crystal	symmetry	system	theory	remark	result
ZnSe	-	Mn interstitial (Mn_i)	HSE	-	distance from the Mn atom to its nearest neighbour, Se (charge +1) 2.43 Å
single Ni atom adsorbed on clean ZrN(100)	-	-	r2SCAN+rVV10	this method missed its lab check on metal adatoms; the program warned about an electronic state	adsorption energy from the free atom (negative if bound) -3.320 eV
tetragonal SrTiO3	I4/mcm, tetragonal	Ti-site Os (Os_Ti), net spin 2 μB at charge 0 and 1 μB at charge -1	r²SCAN	the carrier changes its orbital on the way; depends on the cell's size; may include a distortion of the host itself; from an extrapolated curve; such barriers missed their lab check, and real ones can be far lower	classical capture barrier from the configuration-coordinate curves (hole capture at charge -1) 1.12 eV
the reaction AlCpCl* → Al(Cp)* + Cl* on Al/Ru-terminated RuAl(110)	-	-	RPBE//rev-vdW-DF2	an adsorbate's ring lies on the surface, and has nearly left its metal; the top lies below the separated reactants or products	activation barrier from the adsorbed reactant 0.66 eV
OH-terminated α-cristobalite SiO2(101) with 4.9 OH nm⁻² as single silanols	-	reaction Ga-O-H* + TiCl4 → Ga-O-TiCl3* + HCl (next cycle's ligand exchange; following O-H* + GaMe3 → O-GaMe2* + CH4 and then O-GaMe2* + H2O → O-GaMe(OH)* + CH4 and then O-GaMe(OH)* + H2O → O-Ga(OH)2* + CH4; the grafted Ga is bonded to one O and one OH of the surface), 1.63 nm² cell	r2SCAN+rVV10	the starting surface has a lower form; charges from the smooth valence density	Bader charge of the reacting O atom at the transition state -1.20 e; Bader charge of the reacting H atom at the transition state 0.56 e; Bader charge of the reacting Ti atom at the transition state 2.08 e; Bader charge of the reacting Cl atom at the transition state -0.62 e
Ru	Fm-3m	in shear on (001) along [110], other stresses relaxed	r²SCAN	past the first instability in r2SCAN	shortest Ru-Ru distance (among the unstrained crystal's neighbours, at the highest stress) 2.57 Å; longest Ru-Ru distance (among the unstrained crystal's neighbours, at the highest stress) 2.95 Å
Si/Ti-terminated Ti5Si3(0001) surface covered by a layer of N atoms	-	10.4 N atoms/nm²	BEEF-vdW on rescaled rev-vdW-DF2 geometries	the same calculation in rev-vdW-DF2 missed its lab check on pure metals; metastable, as a structure with one of the layer's atoms under the surface lies lower	mean adsorption energy per N atom (N taken from gaseous NH3 minus 3/2 H2, negative if exothermic) -0.15 eV
MnCl2(10-14)	-	reaction Mn(C2H5)* + Cl* + C2H6(g) → Mn(C2H5)2* + HCl(g) at a top Mn atom (originally bonded to 5 Cl), 1.58 nm² cell	rev-vdW-DF2//r2SCAN+rVV10	not checked against measurements; a state may be metastable	reaction energy of the ligand's uptake 2.52 eV
Ir(acac)(CO)2* → Ir(acac)(CO)* + CO* on Ir(111) with 11.2 Al per nm² preadsorbed	-	1.61 nm² cell, acac: acetylacetonate	RPBE//rev-vdW-DF2	the surface itself rearranges; a bond is so stretched that an adsorbate may be little more than its pieces; the layer rearranges into a higher form than its reference, and a lower one may exist; it may split as it lands; the search may have missed a lower arrangement of the layer; a lower path, on which other bonds change too, may exist; DFT didn't follow the whole path	activation barrier from the adsorbed reactant 0.59 eV
bilayer of GaSe-type Ga2SeTe (Te-Ga-Ga-Se from the bottom) on ZrSe2 in AbC AbbA stacking	-	sites lettered from the bottom, anions in capitals, strained to a common lattice	HSE06-D3(BJ) on r2SCAN+rVV10 geometries	not checked against measurements	electrostatic potential step (vacuum above minus below) -236.5 mV
step Mo(cyclo-CCHCHCHCHCH)* → Mo* + cyclo-CCHCHCHCHCH* on Mo(321) + 7.2 C/nm²	-	1.11 nm² cell	harmonic transition-state theory on r2SCAN+rVV10//rev-vdW-DF2	the same calculation in rev-vdW-DF2 missed its lab check on clean surfaces' barriers; the surface itself rearranges; the layer rearranges into a higher form than its reference, and a lower one may exist; the barrier may be far too high, as the path may not begin at the reactant's lowest pose	log10 of the forward rate constant in s⁻¹ (200 °C) -6.0; log10 of the forward rate constant in s⁻¹ (300 °C) -2.5; log10 of the forward rate constant in s⁻¹ (400 °C) -0.1
RuTi	Pm-3m, cubic	vacancy-mediated Sb diffusion, on Ti's site, paired with a vacancy of Ti, rich limits set by the pure elements or spontaneous vacancies, ignoring other compounds	PBEsol on r2SCAN geometries	the same calculation in r2SCAN missed its lab check; diffusion in real samples may be far faster	activation energy of diffusion with equilibrium vacancies (Ru-rich) 4.67 eV; activation energy of diffusion with equilibrium vacancies (Ti-rich) 6.17 eV
Ge	Fd-3m, cubic	interstitial helium atom at a pure-edge Lomer dislocation, Burgers vector 1/2⟨110⟩, line along ⟨110⟩, glide plane (001), core structure: 5/7 ring, one defect per 16.1 Å of line	r²SCAN	the crystal between the cell's cores is strongly sheared	distance from He to its nearest atom (in the bulk, charge 0) 2.51 Å; Löwdin charge of He (in the bulk, charge 0) 0.05 e; relaxation volume (in the bulk, charge 0) 4.7 Å³
MgAl2O4	Fd-3m, cubic	spinel structure, in shear on (111) along [11-2], other stresses relaxed	GGA-PBEsol	-	true shear stress (at 21% shear strain) 8.78 GPa; true shear stress (at 24.5% shear strain) 9.57 GPa; true shear stress (at 28% shear strain) 10.7 GPa; true shear stress (at 31.5% shear strain) 12.4 GPa
hydroxylated (001) surface of anatase TiO2 with 4.7 terminal OH groups per nm²	-	C atom (bonded to 3 H and Si; one of 3 alike) of intact adsorbed trimethyl(pyrrolidino)silane, coverage 0.78 per nm²	r2SCAN ΔSCF on r2SCAN+rVV10 geometries	not checked against measurements; the real surface's full reconstruction is left out; at best metastable, as a reacted form is lower	core-level C 1s binding-energy shift (relative to C bonded to 3 H and Si in gaseous SiMe3(NC4H8)) -0.20 eV; initial-state part of the C 1s shift (relative to C bonded to 3 H and Si in gaseous SiMe3(NC4H8)) 0.95 eV; final-state (screening) part of the C 1s shift (relative to C bonded to 3 H and Si in gaseous SiMe3(NC4H8)) -1.15 eV
reaction SiH3CH3* → CH3* + SiH3* on Ni/Si-terminated NiSi(111) precovered with 1.9 dmap per nm²	-	1.54 nm² cell, dmap: 1-dimethylamino-2-propoxide	r2SCAN+rVV10//rev-vdW-DF2	the same calculation in rev-vdW-DF2 missed its lab check on clean surfaces' barriers; the layer has a lower arrangement that the search missed; a lower path, on which other bonds change too, may exist; the clean surface was searched harder than the layer; the clean surface's cell may differ in width	energy of the transition state less that on the clean surface, both relative to the gas 0.48 eV
amorphous indium gallium zinc oxide with an atomic ratio of In:Ga:Zn = 3:2:1	-	In atom (with a share of the trapped electrons; neighbours O at 2.15, 2.31, 2.32, 2.51, 2.55 and 2.65 Å; nearest metal In at 2.95 Å; 2.65 Å from the defect) at interstitial H (charge -1; as a hydroxyl; nearest metals Ga at 2.4 Å, Ga at 2.5 Å, Zn at 2.5 Å, In at 2.7 Å and In at 2.7 Å)	HSE06 ΔSCF on r2SCAN geometries	not checked against measurements; a learned potential made the glass; it may ionize in a larger cell; metals trap two of the electrons, and in HSE06 such forms are almost never as stable as charge +1; without the cell's charged background, about 0.2 eV higher per unit of positive charge	core-level In 3d binding-energy shift (relative to its element's mean in the defect-free film) -0.57 eV
amorphous indium gallium zinc oxide with an atomic ratio of In:Ga:Zn = 2:3:1	-	O atom (bonded to 2 Ga and 1 Zn; 2.74 Å from the defect) at interstitial H (charge -1; as H on metal; nearest metals Ga at 1.6 Å, Ga at 2.3 Å, Ga at 2.5 Å, Ga at 2.7 Å and Ga at 3.0 Å)	r²SCAN	not checked against measurements; a learned potential made the glass; usually not the lowest form at this charge; without the cell's charged background, about 0.2 eV higher per unit of positive charge; with the core hole its sign may differ	initial-state O 1s binding-energy shift (relative to its element's mean in the defect-free film) 0.18 eV; initial-state O 1s binding-energy shift (relative to the same atom without the defect) -0.54 eV
the third transition state in the aqueous cleavage of the Si-N bond of Si(NHSiH3)2(NH2)-NHSiH3 (a cluster model of silicon nitride) by H3PO4 with H3O⁺	-	3 further explicit waters, etchant at 1 mol/L, its parts already together, associative path; at this point: Si-N breaks	ωB97M-V/SMD//B3LYP-D4	-	Si-N Wiberg bond order (bond to the leaving group) 0.15; intrinsic atomic orbital charge on the central Si 1.79 e; intrinsic atomic orbital charge on the leaving N -0.98 e
hexagonal La2O3(0001) surface, bare	-	etch step *La + *OH + HF(g) → *La-F + H2O(g) (HF turning OH into H2O; once the site has reacted with 1 HF), 1.20 nm² cell	RPBE//r2SCAN+rVV10	not checked against measurements	reaction energy (from the separated reactants to the separated products) -0.75 eV
alpha-Al2O3	-	Hf-Hf pair (Hf_Al–Hf_Al), charge 0, spin 1, about Ci symmetry, nucleus: O with 3 Al at 1.83 to 1.98 Å and 1 Hf at 2.08 Å, 2.08 Å from the atom with the most spin, mean of 2 alike	r2SCAN on HSE06 geometries	the ground state is unsure	net spin on the atom (in its Voronoi cell) 0.041 electrons
GeSe2 with an amorphous structure	-	one Xe atom, at one cell's lowest site, centred 3.56 Å from the nearest atom of the undisturbed glass, closest contact Xe to Se 3.78 Å	r2SCAN+rVV10	not checked against measurements; a learned potential made the glass	solution energy (from the free gas, negative if bound) -0.27 eV; zero-point correction to the solution energy 0.01 eV
isolated slab with 6 metal-atom layers built from bulk ferroelectric Pca21 ZrO2 in the (001) orientation	-	polar axis c, 1×2 cell, with 1 × (F⁻ added on the positive face and O replaced by F on the negative face) per 53 Å² cell	LDA on r2SCAN+rVV10 geometries	not checked against measurements; includes the effect of the field from its faces' net charge; rough, as the bare film leaves this phase	energy change from the bare film (per pair of charges put on the faces, taking up HF and giving off H2O, negative if favorable) -1.388 eV
F on O's site in amorphous In-Zn oxide (In:Zn = 1:1)	-	at an O site originally bonded to Zn at 1.96 Å, In at 2.09 Å, In at 2.14 Å, Zn at 2.22 Å	r²SCAN	a learned potential made the glass; not checked against measurements; one site in one model	Fermi level, counted upwards from the conduction band minimum, at which the ion takes two electrons and parts into a neutral O vacancy and a distant ion (charge +1) 0.96 eV
monoclinic HfO2 of space group P21/c doped with Al (3.12% of cation sites) and Sc (3.12% of cation sites), compensated by vacancies on 1.56% of O sites	-	stress-free, one quasi-random Hf30AlScO63 cell	r2SCAN+rVV10	-	mean Born effective charge of Al 3.31 e; mean Born effective charge of Hf 5.10 e; mean Born effective charge of Sc 3.92 e; mean Born effective charge of O -2.54 e
inward diffusion of N at the Al-terminated Al3Ti(110) surface	-	1.4 N atoms/nm², from its most stable site on the surface to that up to 2.15 Å deep	RPBE + harmonic transition-state theory on rescaled rev-vdW-DF2 geometries and vibrations	not checked against measurements	log10 of the rate constant in s⁻¹ (200 °C) 1.2; log10 of the rate constant in s⁻¹ (300 °C) 3.3; log10 of the rate constant in s⁻¹ (400 °C) 4.8
the reaction acac* + CH3CH2OH* → Hacac* + CH3CH2O* on Cu(111)	-	Hacac: acetylacetone (enol), acac: acetylacetonate	harmonic transition-state theory on RPBE//rev-vdW-DF2	a lower minimum lies just before the saddle	log10 of the forward rate constant in s⁻¹ (200 °C, per site at unit coverages) 10.7; log10 of the forward rate constant in s⁻¹ (300 °C, per site at unit coverages) 10.8; log10 of the forward rate constant in s⁻¹ (400 °C, per site at unit coverages) 10.9
Rh_i in amorphous Nb2O5	-	charge +2, Fermi level at mid-gap, mean over cells' lowest sites	PBEsol on r2SCAN geometries	not checked against measurements; a learned potential made the glass	solution energy (against bulk Rh) 0.71 eV; solution energy (against a free Rh atom) -5.96 eV
breakdown of W(CH2)(CH3)5 already adsorbed on tungsten (110) into W(CH3)5* and CH2*	-	-	rev-vdW-DF2	this method missed its lab check	activation barrier from the adsorbed reactant 0.10 eV
AlN(10-10), with one NH2 on each top Al and one H on each top N	-	etch step *Al + *NH2 + HCl(g) → *Al-Cl + NH3(g) (HCl turning NH2 into NH3; once the site has reacted with 1 HCl), 0.93 nm² cell	r2SCAN+rVV10	includes the relief of any strain from the step before	length of the new Al-Cl bond in the product 2.31 Å
gaseous Cr(CO)4(N2)	-	name: tetracarbonyl(dinitrogen)chromium	B2GP-PLYP-D3(BJ)//ωB97X-D3(BJ)	this method's vertical and adiabatic electronic energies are in an impossible order, so at least one is poor	vertical ionization energy 8.80 eV
vapor-phase conversion of InF3 and In(CH3)3 into In(CH3)F2 and In(CH3)2F by exchange of ligands	-	-	ωB97X-D3(BJ)	-	reaction entropy at 298 K and 1 bar 6.1 J/(mol K); zero-point contribution to the reaction enthalpy 3.6 kJ/mol